First-principles data

Hf₃Zr₄ (No. 176) | DFT-r2SCAN | width of the hyperbolic frequency range: 0.00 eV | ⟨ε2^inter⟩ (800–2500 nm): 39
Y3Cu2Ga4 (C2/m) | DFT-r2SCAN | width of the hyperbolic frequency range: 0.00 eV | ⟨ε2^inter⟩ (800–2500 nm): 31
Ag₄AuLi₄ (No. 139) | DFT-r2SCAN | width of the hyperbolic frequency range: 0.00 eV | ⟨ε2^inter⟩ (800–2500 nm): 38
Au₂Mg₃Rh (No. 123) | DFT-r2SCAN | width of the hyperbolic frequency range: 0.00 eV | ⟨ε2^inter⟩ (800–2500 nm): 47